DFT results

The (010) surface of AgInSeS [Cc] (ending in Ag over InSeS) was studied in r²SCAN+rVV10, where its displacement of surface silver atoms away from the middle of the slab equals -0.81 angstrom.
The (11-1) surface of C3H12Li2N6O7S [C2/c] (ending in H3O over Li, from the bulk band edges) was studied in r²SCAN+rVV10, where its EA equals 0.6 eV.
A random solid solution of Sc0.75Ga0.25TaO4 [P2/c, no. 13] was studied in DFT (r2SCAN), where its alloy mixing energy E_mix equals 6.7 meV/atom, its regular-solution coefficient of the mixing energy equals 0.214 eV per shared site, its ρ equals 7.20 g/cm^3 and its departure of the cell volume from Vegard's law (positive if larger) equals 0.0 %.
A missing strontium atom in Sr2AlGeP [P21/m, no. 11] (Wyckoff 2e, x = 0.18, y = 0.25, z = 0.4) was studied in hybrid DFT (HSE06), where its (0/2-) thermodynamic transition level above the valence band edge equals 0.28 eV and its (0/2-) thermodynamic transition level below the conduction band edge equals 0.41 eV.
A neutral missing boron atom in Y3Ni13B2 [P6/mmm, no. 191] (at the B-rich extreme) was studied in DFT (r2SCAN), where its formation energy before relaxation equals 1.65 eV and its total moment difference (final − initial) equals 0.0 Bohr magnetons.
The (001) face of BaCrP2O7 [P-1, no. 2] (BaO termination above PO2, from the bulk band edges) was studied in r²SCAN+U, where its IP equals 4.1 eV.
A lead substitutional on bismuth in LuBiO3 [Pnma, no. 62] was studied in hybrid DFT (HSE06) (remark: further charges may be stable), where its (+/-) thermodynamic transition level above the valence band edge equals 0.91 eV and its (+/-) thermodynamic transition level below the conduction band edge equals 3.05 eV.
Within DFT (r2SCAN), the (10-11) surface of rhombohedral LaAlO3 [R-3c] (ending in half a plane of LaO over O) is found to have an occupied surface-state energy relative to the VBM of 0.30 eV and an average surface stress (f_xx + f_yy)/2 (positive in tension) of 0.4 N/m.
Within r²SCAN+U, a neutral Y vacancy in YMoO3 [Pnma] (Y-rich) is found to have a defect formation energy of 7.3 eV.
The (12-30) face of Gd3MnAlS7 [P63, no. 173] (2 S termination above S, from the bulk band edges) was studied in DFT (r2SCAN), where its IP equals 6.0 eV.
A sulfur substitutional on nitrogen in Ba3P6O6N8 [P-3, no. 147] (6g, (x, y, z) = (0.02, 0.33, 0.4), μ_i fixed by the compound's decomposition phases) was studied in r²SCAN with HSE06 band edges, where its formation energy for E_F in the middle of the band gap equals 3.38 eV.
The (11-20) face of Ba3CrS5 [P63/mcm, no. 193] (S termination above 2 Ba) was studied in DFT (r2SCAN), where its specific surface energy equals 0.6 J/m^2.
The (101) face of BaSrSn [Pnma, no. 62] (BaSn termination above Ba) was studied in DFT (r2SCAN), where its specific surface energy equals 0.6 J/m^2.
A phosphorus substitutional on arsenic in monoclinic silicon arsenide [C2/m, no. 12] (4i, frac. coords. 0.33 0 0.33, growth conditions minimizing the defect's E_form) was studied in r²SCAN+rVV10 with HSE06 band edges, where its formation energy for E_F in the middle of the band gap equals -0.01 eV.
Within r²SCAN+rVV10, the (101) face of stannous sulfate [Pnma, no. 62] (half a plane of Sn termination above 2 O) is found to have an average surface stress (f_xx + f_yy)/2 (positive in tension) of -0.2 N/m.
Within DFT (r2SCAN), the (130) face of BaCoOS [Cmcm, no. 63] (Co termination above Ba) is found to have an unoccupied surface-state position below the conduction band edge of 0.12 eV and an average surface stress (f_xx + f_yy)/2 (positive in tension) of 0.2 N/m.